First-principles data

1. AgCuTe3Zr in C2/m: r2SCAN+rVV10 Ag 4d PDOS per atom integrated over occupied states 9.9, centroid of the occupied Ag 4d PDOS (E_VBM = 0) -4.71 eV, Cu 3d PDOS per atom integrated over occupied states 9.8, centroid of the occupied Cu 3d PDOS (E_VBM = 0) -2.83 eV, Zr 4d PDOS per atom integrated over occupied states 2.9, centroid of the occupied Zr 4d PDOS (E_VBM = 0) -2.76 eV
2. Bi5Ca8Te in I-4: r2SCAN+rVV10 Bi 6s PDOS per atom integrated over occupied states 1.8, centroid of the occupied Bi 6s PDOS (EF = 0) -9.94 eV, Bi 6p PDOS per atom integrated over occupied states 4.8, centroid of the occupied Bi 6p PDOS (EF = 0) -1.32 eV, Te 5s PDOS per atom integrated over occupied states 1.9, centroid of the occupied Te 5s PDOS (EF = 0) -11.19 eV
3. YBiTe3 in R3m: r2SCAN+rVV10 Y 4d PDOS per atom integrated over occupied states 1.9, Bi 6s PDOS per atom integrated over occupied states 2.0, centroid of the occupied Bi 6s PDOS (E_VBM = 0) -10.95 eV, Bi 6p PDOS per atom integrated over occupied states 2.6, Te 5s PDOS per atom integrated over occupied states 1.8, centroid of the occupied Te 5s PDOS (E_VBM = 0) -10.53 eV
4. Cl9GeMn2Tl3 in P-3m1: r2SCAN+U+rVV10 Tl 6s PDOS per atom integrated over occupied states 2.0, centroid of the occupied Tl 6s PDOS (E_VBM = 0) -4.18 eV, Tl 6p PDOS per atom integrated over occupied states 0.6, Mn 3d PDOS per atom integrated over occupied states 5.2, centroid of the occupied Mn 3d PDOS (E_VBM = 0) -3.36 eV, Ge 4s PDOS per atom integrated over occupied states 1.9
5. Ag3Cl2F6Mn in C2/m: r2SCAN+U Ag 4d PDOS per atom integrated over occupied states 9.7, centroid of the occupied Ag 4d PDOS (EF = 0) -2.10 eV, Mn 3d PDOS per atom integrated over occupied states 4.6, centroid of the occupied Mn 3d PDOS (EF = 0) -5.11 eV, Cl 3p PDOS per atom integrated over occupied states 5.5, centroid of the occupied Cl 3p PDOS (EF = 0) -2.85 eV
6. LaPt2Rh in R-3m: DFT (r2SCAN) Pt 5d PDOS per atom integrated over occupied states 8.9, centroid of the occupied Pt 5d PDOS (EF = 0) -3.64 eV
7. Hf2Pt2Sc in P4/mbm: DFT (r2SCAN) Sc 3d PDOS per atom integrated over occupied states 1.7, centroid of the occupied Sc 3d PDOS (EF = 0) -1.62 eV, Hf 5d PDOS per atom integrated over occupied states 3.0, centroid of the occupied Hf 5d PDOS (EF = 0) -2.61 eV, Pt 5d PDOS per atom integrated over occupied states 8.8, centroid of the occupied Pt 5d PDOS (EF = 0) -4.09 eV
8. P2Sc6Se3Zn in C2/m: DFT (r2SCAN) Sc 3d PDOS per atom integrated over occupied states 1.9, centroid of the occupied Sc 3d PDOS (EF = 0) -2.68 eV, Zn 3d PDOS per atom integrated over occupied states 9.9, centroid of the occupied Zn 3d PDOS (EF = 0) -7.28 eV, P 3p PDOS per atom integrated over occupied states 4.1, centroid of the occupied P 3p PDOS (EF = 0) -3.37 eV
9. CuMn5O16P4 in P2_1: r2SCAN+U O 2p PDOS per atom integrated over occupied states 5.1, centroid of the occupied O 2p PDOS (E_VBM = 0) -4.37 eV
10. Ba2Au2Bi in Immm: r2SCAN+rVV10 Ba 5p PDOS per atom integrated over occupied states 6.0, centroid of the occupied Ba 5p PDOS (EF = 0) -14.23 eV, Au 5d PDOS per atom integrated over occupied states 9.8, centroid of the occupied Au 5d PDOS (EF = 0) -4.65 eV, Bi 6s PDOS per atom integrated over occupied states 1.9, centroid of the occupied Bi 6s PDOS (EF = 0) -10.86 eV
11. Ag2SnSb in C2/m: DFT (r2SCAN) Sb 5s PDOS per atom integrated over occupied states 1.8, centroid of the occupied Sb 5s PDOS (EF = 0) -9.24 eV, Sb 5p PDOS per atom integrated over occupied states 3.5, centroid of the occupied Sb 5p PDOS (EF = 0) -3.09 eV
12. CaRhZn2Ga in Imm2: DFT (r2SCAN) Ga 4p PDOS per atom integrated over occupied states 3.0, centroid of the occupied Ga 4p PDOS (EF = 0) -2.65 eV
13. ScAuZn2 in F-43m: DFT (r2SCAN) Sc 3d PDOS per atom integrated over occupied states 2.4, centroid of the occupied Sc 3d PDOS (EF = 0) -2.12 eV, Au 5d PDOS per atom integrated over occupied states 9.6, centroid of the occupied Au 5d PDOS (EF = 0) -5.16 eV, Zn 3d PDOS per atom integrated over occupied states 10, centroid of the occupied Zn 3d PDOS (EF = 0) -7.52 eV
14. V5Ga4 in I4/mmm: DFT (r2SCAN) V 3d PDOS per atom integrated over occupied states 4.0, centroid of the occupied V 3d PDOS (EF = 0) -1.58 eV, Ga 4s PDOS per atom integrated over occupied states 1.1, centroid of the occupied Ga 4s PDOS (EF = 0) -7.02 eV, Ga 4p PDOS per atom integrated over occupied states 2.3, centroid of the occupied Ga 4p PDOS (EF = 0) -3.69 eV
15. As4HfNi3PdTiZr in Pm: DFT (r2SCAN) As 4p PDOS per atom integrated over occupied states 3.8, centroid of the occupied As 4p PDOS (EF = 0) -4.41 eV
16. N2Sn3Sr7 in Cmmm: DFT (r2SCAN) Sn 5s PDOS per atom integrated over occupied states 1.7, centroid of the occupied Sn 5s PDOS (EF = 0) -6.79 eV, Sn 5p PDOS per atom integrated over occupied states 3.8, centroid of the occupied Sn 5p PDOS (EF = 0) -1.42 eV, N 2p PDOS per atom integrated over occupied states 4.9, centroid of the occupied N 2p PDOS (EF = 0) -1.52 eV
17. spinel S4Sc2Zn: DFT (r2SCAN) Zn 3d PDOS per atom integrated over occupied states 10, centroid of the occupied Zn 3d PDOS (E_VBM = 0) -6.30 eV, Sc 3d PDOS per atom integrated over occupied states 1.6, S 3p PDOS per atom integrated over occupied states 4.9, centroid of the occupied S 3p PDOS (E_VBM = 0) -2.23 eV
18. Al2CuO14P4 in P2_1/c: r2SCAN+U O 2p PDOS per atom integrated over occupied states 5.1, centroid of the occupied O 2p PDOS (E_VBM = 0) -3.19 eV
19. NbSn in P2_13: DFT (r2SCAN) Nb 4d PDOS per atom integrated over occupied states 4.4, centroid of the occupied Nb 4d PDOS (EF = 0) -1.85 eV, Sn 5s PDOS per atom integrated over occupied states 1.3, centroid of the occupied Sn 5s PDOS (EF = 0) -7.65 eV, Sn 5p PDOS per atom integrated over occupied states 2.7, centroid of the occupied Sn 5p PDOS (EF = 0) -2.91 eV
20. Ba2CuGa3 in Pmm2: DFT (r2SCAN) Ba 5p PDOS per atom integrated over occupied states 6.0, centroid of the occupied Ba 5p PDOS (EF = 0) -13.72 eV, Cu 3d PDOS per atom integrated over occupied states 9.8, centroid of the occupied Cu 3d PDOS (EF = 0) -2.83 eV, Ga 4s PDOS per atom integrated over occupied states 1.3, centroid of the occupied Ga 4s PDOS (EF = 0) -6.05 eV
21. Mg2RhGe in P63/mmc: DFT (r2SCAN) Rh 4d PDOS per atom integrated over occupied states 8.7, centroid of the occupied Rh 4d PDOS (EF = 0) -2.64 eV, Ge 4s PDOS per atom integrated over occupied states 1.6, centroid of the occupied Ge 4s PDOS (EF = 0) -9.06 eV, Ge 4p PDOS per atom integrated over occupied states 3.5, centroid of the occupied Ge 4p PDOS (EF = 0) -3.26 eV
22. Cr-jarosite Cr3H6KO14S2: r2SCAN+U S 3p PDOS per atom integrated over occupied states 1.2, centroid of the occupied S 3p PDOS (E_VBM = 0) -7.76 eV, O 2p PDOS per atom integrated over occupied states 5.0, centroid of the occupied O 2p PDOS (E_VBM = 0) -4.25 eV
23. BiCl8NaPb2 in P2/m: r2SCAN+rVV10 Cl 3p PDOS per atom integrated over occupied states 5.5, centroid of the occupied Cl 3p PDOS (E_VBM = 0) -2.02 eV
24. Gd3La5O12 in P1: DFT (r2SCAN) Gd 4f PDOS per atom integrated over occupied states 7.1, centroid of the occupied Gd 4f PDOS (E_VBM = 0) -2.01 eV, O 2p PDOS per atom integrated over occupied states 4.8, centroid of the occupied O 2p PDOS (E_VBM = 0) -1.27 eV
25. HfMn4Ta in P-6m2: DFT (r2SCAN) Hf 5d PDOS per atom integrated over occupied states 3.2, centroid of the occupied Hf 5d PDOS (EF = 0) -2.14 eV, Ta 5d PDOS per atom integrated over occupied states 4.1, centroid of the occupied Ta 5d PDOS (EF = 0) -2.00 eV, Mn 3d PDOS per atom integrated over occupied states 5.7, centroid of the occupied Mn 3d PDOS (EF = 0) -2.77 eV
26. C16H12Br2N4O2 in P-1: r2SCAN+rVV10 C 2p PDOS per atom integrated over occupied states 2.7, centroid of the occupied C 2p PDOS (E_VBM = 0) -5.62 eV, H 1s PDOS per atom integrated over occupied states 0.6, centroid of the occupied H 1s PDOS (E_VBM = 0) -6.78 eV, O 2p PDOS per atom integrated over occupied states 4.7, centroid of the occupied O 2p PDOS (E_VBM = 0) -4.95 eV
27. CaPt3Sn2 in P6/mmm: DFT (r2SCAN) Pt 5d PDOS per atom integrated over occupied states 9.1, centroid of the occupied Pt 5d PDOS (EF = 0) -3.67 eV, Sn 5s PDOS per atom integrated over occupied states 1.4, centroid of the occupied Sn 5s PDOS (EF = 0) -8.57 eV, Sn 5p PDOS per atom integrated over occupied states 2.9, centroid of the occupied Sn 5p PDOS (EF = 0) -4.33 eV
28. PdZr3 in Pm-3n: DFT (r2SCAN) Zr 4d PDOS per atom integrated over occupied states 3.1, centroid of the occupied Zr 4d PDOS (EF = 0) -1.38 eV, Pd 4d PDOS per atom integrated over occupied states 9.1, centroid of the occupied Pd 4d PDOS (EF = 0) -3.44 eV
29. cubic antiperovskite Ca3GeO: DFT (r2SCAN) Ge 4s PDOS per atom integrated over occupied states 1.7, centroid of the occupied Ge 4s PDOS (E_VBM = 0) -7.84 eV, Ge 4p PDOS per atom integrated over occupied states 4.5, centroid of the occupied Ge 4p PDOS (E_VBM = 0) -1.61 eV, O 2p PDOS per atom integrated over occupied states 5.4, centroid of the occupied O 2p PDOS (E_VBM = 0) -5.21 eV
30. P7Ru12Sc2 in P-6: DFT (r2SCAN) Sc 3d PDOS per atom integrated over occupied states 1.8, centroid of the occupied Sc 3d PDOS (EF = 0) -2.15 eV, Ru 4d PDOS per atom integrated over occupied states 7.3, centroid of the occupied Ru 4d PDOS (EF = 0) -2.79 eV, P 3p PDOS per atom integrated over occupied states 3.4, centroid of the occupied P 3p PDOS (EF = 0) -5.29 eV
31. FeGeTa4 in P4/mcc: DFT (r2SCAN) Ge 4p PDOS per atom integrated over occupied states 3.0, centroid of the occupied Ge 4p PDOS (EF = 0) -4.28 eV
32. NbO4Sn in Cm: DFT (r2SCAN) O 2p PDOS per atom integrated over occupied states 4.9, centroid of the occupied O 2p PDOS (E_VBM = 0) -4.08 eV